Task: estimate the r2SCAN meta-GGA result for Ba3Cu6In2O5Sc2 (space group No. 25).
Answer: magnetic moment 0.00 μB/atom

Q: What does the RPA on formation and cohesion (on r2SCAN's orbitals) give for BaZn3Al2 (space group Cmcm)?
A: The formation energy by the RPA is -0.22 eV per atom and the cohesive energy by the RPA is 2.15 eV per atom.

Q: What does r2SCAN meta-GGA give for Ni3O20Ta7 (space group No. 65) (remark: the magnetic order is undecided)?
A: The magnetic moment is 0.17 μB/atom.

Task: estimate the r2SCAN meta-GGA result for WB (space group Pnma).
Answer: magnetic moment 0.00 μB/atom

Q: What does r2SCAN meta-GGA give for CoNi (100) (space group No. 51)?
A: The work function is 5.02 eV.

Q: What does HSE06+D3 give for Cd3InLiS5 (space group No. 6)?
A: The volume is 23.2 Å³/atom.

Q: What does r2SCAN+U+rVV10 give for BiCuO2 (space group No. 13)?
A: The density is 7.10 g/cm³ and the energy above competing phases is 132 meV/atom.

Q: What does r2SCAN+rVV10 give for Al2O12Si4 (space group No. 2)?
A: The bulk modulus is 56 GPa.

Task: estimate the r2SCAN+U result for O49Ta2Ti22 (space group No. 6).
Answer: volume 11.4 Å³/atom

Q: What does r2SCAN+rVV10 give for BiF4InO (space group No. 14)?
A: The volume is 13.6 Å³/atom.

Q: What does r2SCAN+rVV10 give for Be2MgSeTe2 (space group No. 156)?
A: The bulk modulus is 56 GPa.

Task: estimate the r2SCAN+U+rVV10 result for a neutral O vacancy in CoSc2O4 (space group Fd-3m) (O-rich).
Answer: formation energy 6.77 eV

Task: estimate the r2SCAN+U result for K3Mo4O12 (space group No. 148) (remark: the magnetic order is undecided).
Answer: largest atomic moment 1.69 μB, magnetisation 0.11 T and lead of parallel spins over the best other order 0.0 meV per magnetic atom

Q: What does HSE06+D3 give for S3SbSc (space group No. 62)?
A: The formation energy is -1.26 eV/atom.

Q: What does r2SCAN meta-GGA give for Br4Li2Sr (space group No. 91)?
A: The bulk modulus is 20 GPa.

Task: estimate the r2SCAN meta-GGA result for As16Cd7Mo (space group No. 23).
Answer: largest atomic moment 2.57 μB, magnetisation 0.00 T and lead of parallel spins over the best other order -2 meV per magnetic atom

Q: What does r2SCAN meta-GGA give for the (123) surface of Ni3Os2Al6 (space group Immm) (no spin)?
A: The surface energy is 2.01 J/m2.

Task: estimate the r2SCAN meta-GGA result for Ni5Pr12Tl (space group No. 71) (remark: 4f levels left out).
Answer: calculated band gap 0.00 eV

Task: estimate the r2SCAN meta-GGA result for the (201) surface of CaGa4O7 (space group C2/c).
Answer: surface energy 1.20 J/m2

Q: What does r2SCAN meta-GGA give for CsRh8Be2Al4Te2 (space group P4/mmm)?
A: The shear modulus is 57 GPa and the Young's modulus is 139 GPa.

Task: estimate the r2SCANh result for GeLi4Mg2Se2 (space group No. 164).
Answer: calculated least direct gap 1.89 eV, calculated band gap with spin-orbit coupling 1.11 eV, density 2.92 g/cm³ and energy above competing phases 42 meV/atom

Q: What does HSE06 hybrid DFT give for As16EuGa14Si (space group No. 121)?
A: The calculated band gap is 0.71 eV.

Task: estimate the r2SCAN meta-GGA result for Nb5B2HSe (space group I4/mcm).
Answer: density 8.13 g/cm³, cohesive energy 6.10 eV/atom and states at Fermi level 0.432 per eV per atom

Q: What does r2SCAN meta-GGA give for a neutral O vacancy in Ga2Al4O9 (space group C2/m)?
A: The change of the net moment by a vacancy is 0.00 μB.

Q: What does r2SCAN meta-GGA give for zinc-blende BrCu?
A: The formation energy is -0.34 eV/atom.
In experiments on it, the formation enthalpy is -25.3 kcal/mol, or -0.549 eV/atom (298 K).

Task: estimate the r2SCAN+rVV10 result for BeCd2MgS4 (space group No. 82).
Answer: bulk modulus 70 GPa

Q: What does r2SCAN+rVV10 give for BiO5Tc (space group No. 2)?
A: The exfoliation energy is 20.2 meV/Å².

Q: What does r2SCAN, for its lowest face give for Bi2CdIr11Pt2Sn12 (space group No. 164)?
A: The surface energy is 0.36 J/m² and the work function is 4.24 eV.

Task: estimate the r2SCAN meta-GGA result for AlFeGa2Mn2 (space group No. 129).
Answer: density 6.73 g/cm³, energy above competing phases 16 meV/atom, cohesive energy 3.62 eV/atom and states at Fermi level 0.56 per eV per atom

Task: estimate the r2SCAN+rVV10 result for the (10-17) surface of YInO2 (space group R-3m).
Answer: ionization potential 3.81 eV

Task: estimate the r2SCAN meta-GGA result for BaLa10ORh3Ru7Si8 (space group No. 38).
Answer: volume 23.1 Å³/atom

Task: estimate the r2SCAN meta-GGA result for Ca2GeS4Sr (space group No. 8).
Answer: calculated least direct gap 1.42 eV